When the reaction IrCp(CO)2* + O* → Ir(CO)2* + cyclo[CH(O)CHCHCHCH]* on Ir(111) is calculated with harmonic transition-state theory on RPBE//rev-vdW-DF2 (remark: an adsorbate's ring lies on the surface, and has nearly left its metal; the saddle is only one stage's, and another may be higher; DFT didn't follow the whole path), the log10 of the forward rate coefficient in s⁻¹ per surface site at 200 °C, for unit coverages of the reactants is -0.6, the log10 of the forward rate coefficient in s⁻¹ per surface site at 300 °C, for unit coverages of the reactants is 1.9 and the log10 of the forward rate coefficient in s⁻¹ per surface site at 400 °C, for unit coverages of the reactants is 3.7.

When N2H4* → 2 NH2* on O-precovered Ru(10-15) (8.9 O/nm²) (1.35 nm² of surface per periodic cell) is calculated with harmonic transition-state theory on rev-vdW-DF2 (remark: this method missed its lab check on clean surfaces' barriers; the layer rearranges into a higher form than its reference, and a lower one may exist; the search may have missed a lower arrangement of the layer), the 200 °C forward rate constant, log10(k/s⁻¹) is 4.8, the 300 °C forward rate constant, log10(k/s⁻¹) is 6.4, the 400 °C forward rate constant, log10(k/s⁻¹) is 7.5 and the log10(k_rev/s⁻¹) at 300 °C, per site at unit coverages is -5.7.

When the reaction Rh(MeCp)(chd)* + O* → Rh(MeCp)* + cyclo[CH(O)CHCH2CH2CHCH]* on Rh(100) (chd: 1,3-cyclohexadiene) is calculated with harmonic transition-state theory on optB88-vdW//rev-vdW-DF2 (remark: the same calculation in rev-vdW-DF2 missed its lab check on barriers; an adsorbed state has a lower form, perhaps behind a barrier; the path may rise further; only an estimate, as no saddle converged), the log10 of the forward rate coefficient in s⁻¹ per surface site at 200 °C, for unit coverages of the reactants is 5.7, the log10 of the forward rate coefficient in s⁻¹ per surface site at 300 °C, for unit coverages of the reactants is 6.7 and the log10 of the forward rate coefficient in s⁻¹ per surface site at 400 °C, for unit coverages of the reactants is 7.4.